Calculated properties

hexagonal BN, (Be$_{B}$–v$_{N}$) defect complex, at the measured lattice, charge +1, spin 1/2, about Cs symmetry, nucleus: Be with 3 N at 1.56 to 1.92 Å, part of the defect, 3.0 Å from the atom with the most spin by PBEsol on HSE06 geometries (remark: this charge is never the stable one) => isotropic hyperfine coupling constant for ⁹Be 0.13 MHz, ⁹Be anisotropic hyperfine parameter b (A∥ = a + 2b) -0.79 MHz, spin density integrated over the atom's Voronoi cell 0.059 electrons